{"compound": "RhAl", "space_group": "Pm-3m", "system": "neutral Rh vacancy, removed Rh referred to the pure element", "method": "r²SCAN+rVV10 on rescaled r²SCAN geometries", "remark": "not checked against measurements", "energy of formation [eV]": 2.02}
{"compound": "Au", "space_group": "Fm-3m", "system": "neutral monovacancy (V_Au)", "experiment": "Au (Fm-3m): vacancy formation energy 0.98 eV (extrapolated to zero specimen radius, quenching)", "method": "PBEsol on rescaled r²SCAN geometries", "remark": "not checked against measurements", "energy of formation [eV]": 0.65}
{"compound": "Ni3Si", "space_group": "Pm-3m", "system": "neutral missing Si atom (V_Si), Si chemical potential set to that of the pure element", "method": "RPBE on rescaled r²SCAN geometries", "remark": "not checked against measurements", "energy of formation [eV]": 3.37}
{"compound": "TiSi", "space_group": "Pnma", "system": "neutral missing Ti atom (V_Ti), Ti chemical potential set to that of the pure element", "method": "RPBE on rescaled r²SCAN geometries", "remark": "not checked against measurements", "energy of formation [eV]": 3.10}
{"compound": "TaN", "space_group": "P-6m2", "system": "neutral missing N atom (V_N), N chemical potential set to that of the pure element", "method": "DFT (r2SCAN)", "remark": "not checked against measurements", "energy of formation [eV]": 5.13}
{"compound": "Ti2AlN", "space_group": "P63/mmc", "system": "neutral missing Ti atom (V_Ti), Ti chemical potential set to that of the pure element", "method": "DFT (r2SCAN)", "remark": "not checked against measurements", "energy of formation [eV]": 3.65}
{"compound": "Mo3Si", "space_group": "Pm-3n", "system": "neutral missing Si atom (V_Si), Si chemical potential set to that of the pure element", "method": "r²SCAN+rVV10 on rescaled r²SCAN geometries", "remark": "not checked against measurements", "energy of formation [eV]": 3.86}
{"compound": "OsAl", "space_group": "Pm-3m", "system": "neutral missing Al atom (V_Al), reconstructed configuration, one Os moved to give V_Os + Os_Al, Al removed to a reservoir of the pure element", "method": "DFT (r2SCAN)", "remark": "not checked against measurements", "energy of formation [eV]": 3.21}
{"compound": "WN", "space_group": "Pm-3m", "system": "neutral missing W atom (V_W), W chemical potential set to that of the pure element", "method": "PBEsol on rescaled r²SCAN geometries", "remark": "not checked against measurements", "energy of formation [eV]": 4.54}
{"compound": "NbC", "space_group": "Fm-3m", "system": "neutral missing C atom (V_C), C chemical potential set to that of the pure element", "method": "DFT (r2SCAN)", "remark": "not checked against measurements; the defect's cell may have distorted, which slightly raises its energy", "energy of formation [eV]": 0.19}
{"compound": "NiSi", "space_group": "Pnma", "system": "neutral missing Si atom (V_Si), Si chemical potential set to that of the pure element", "method": "PBEsol on rescaled r²SCAN geometries", "remark": "not checked against measurements", "energy of formation [eV]": 2.12}
{"compound": "CuAl2", "space_group": "I4/mcm", "system": "neutral missing Cu atom (V_Cu), Cu chemical potential set to that of the pure element", "method": "r²SCAN+rVV10 on rescaled r²SCAN geometries", "remark": "not checked against measurements", "energy of formation [eV]": 1.17}
{"compound": "VSi2", "space_group": "P6222", "system": "neutral missing vanadium atom (Va_V), V chemical potential set to that of the pure element", "method": "r²SCAN+rVV10 on rescaled r²SCAN geometries", "remark": "not checked against measurements", "energy of formation [eV]": 3.36}
{"compound": "V2N", "space_group": "P-31m", "system": "neutral missing N atom (Va_N), most favorable of the nonequivalent N sites, with pure N as the reference for the removed atom", "method": "r²SCAN+rVV10 on rescaled r²SCAN geometries", "remark": "not checked against measurements", "energy of formation [eV]": 3.81}
{"compound": "Nb2N", "space_group": "P-31m", "system": "neutral missing N atom (V_N), most favorable of the nonequivalent N sites, with pure N as the reference for the removed atom", "method": "PBEsol on rescaled r²SCAN geometries", "remark": "not checked against measurements", "energy of formation [eV]": 3.82}
{"compound": "Ti2CN", "space_group": "I41/amd", "system": "neutral N vacancy, removed N referred to the pure element", "method": "DFT (r2SCAN)", "remark": "not checked against measurements", "energy of formation [eV]": 2.98}
{"compound": "Ta2AlC", "space_group": "P63/mmc", "system": "neutral missing C atom (V_C), C chemical potential set to that of the pure element", "method": "DFT (r2SCAN)", "remark": "not checked against measurements", "energy of formation [eV]": 2.20}
{"compound": "Cu", "space_group": "Fm-3m", "system": "neutral monovacancy (V_Cu)", "experiment": "Cu (fcc, Fm-3m): vacancy formation energy 1.24 eV (monovacancy, positron annihilation)", "method": "PBEsol on rescaled r²SCAN geometries", "remark": "not checked against measurements", "energy of formation [eV]": 1.25}
{"compound": "Mo3Al", "space_group": "Pm-3n", "system": "neutral missing Mo atom (V_Mo), Mo chemical potential set to that of the pure element", "method": "RPBE on rescaled r²SCAN geometries", "remark": "not checked against measurements", "energy of formation [eV]": 3.05}
{"compound": "Ta", "space_group": "Im-3m", "system": "neutral monovacancy (V_Ta)", "experiment": "Ta (bcc, Im-3m): vacancy formation energy 3.1 eV (quenched resistivity)", "method": "PBEsol on rescaled r²SCAN geometries", "remark": "not checked against measurements", "energy of formation [eV]": 3.20}
{"compound": "V", "space_group": "Im-3m", "system": "neutral V vacancy", "experiment": "V (bcc, Im-3m): vacancy formation energy 2.2 eV", "method": "PBEsol on rescaled r²SCAN geometries", "remark": "not checked against measurements; run without spin, though r2SCAN would give the crystal moments", "energy of formation [eV]": 2.57}
{"compound": "TiAl3", "space_group": "I4/mmm", "system": "neutral Ti vacancy, removed Ti referred to the pure element", "method": "DFT (r2SCAN)", "remark": "not checked against measurements", "energy of formation [eV]": 2.73}
{"compound": "NbAl3", "space_group": "I4/mmm", "system": "neutral missing Al atom (V_Al), most favorable of the nonequivalent Al sites, with pure Al as the reference for the removed atom", "method": "r²SCAN+rVV10 on rescaled r²SCAN geometries", "remark": "not checked against measurements", "energy of formation [eV]": 2.51}
{"compound": "Ti2AlC", "space_group": "P63/mmc", "system": "neutral missing Ti atom (V_Ti), reconstructed configuration, one Al moved to give V_Al + Al_Ti, Ti removed to a reservoir of the pure element", "method": "PBEsol on rescaled r²SCAN geometries", "remark": "not checked against measurements", "energy of formation [eV]": 4.50}